Q: What does r²SCAN give for Ti₂In (No. 139)?
A: The net magnetization is 0.00 Bohr magnetons per atom.

Q: What does GGA-PBE give for Pb₂BrF₃ (No. 164)?
A: The average volume per atom is 20.0 Å³/atom.

Task: estimate the r²SCAN result for LuFe₄B (No. 191).
Answer: shear modulus of elasticity 92 GPa and Young modulus 232 GPa

Task: estimate the GGA-PBE result for ScCo3Si2 (P6/mmm).
Answer: crystal density 5.96 g/cm^3, E_coh 5.40 eV atom⁻¹ and DOS at E_F 0.45 per eV per atom

Task: estimate the r²SCAN result for Cs₂AgNbSe₄ (No. 70).
Answer: crystal density 4.53 g/cm^3, energy above the convex hull of competing phases 14 meV/atom and E_coh 3.73 eV atom⁻¹

Task: estimate the HSE result for La₂GeI₂ (No. 166).
Answer: calculated direct band gap 0.73 eV

Task: estimate the a test of r²SCAN's magnetic order (no splitting calculated) result for La₂MgRuO₆ (No. 14).
Answer: mean AM spin splitting at the HSE06 level 0.000 eV

Q: What does r²SCAN give for Lu₂HfO₅ (No. 63)?
A: The formation enthalpy is -3.82 eV atom⁻¹.